- H2* dissociation to 2 H* on the Ir(111) surface covered with 2.5 EtCp per nm², lateral cell area: 1.61 nm²: RPBE//rev-vdW-DF2 (remark: not checked against measurements; it may split as it lands) reaction energy at infinite separation of the adsorbed species -0.55 eV
- reaction O2* → 2 O* on Sc/Si-terminated ScSi(010) (axes c < a < b): r²SCAN+rVV10//rev-vdW-DF2 (remark: not checked against measurements; the program warned about an electronic state) reaction energy at infinite separation of the adsorbed species -4.09 eV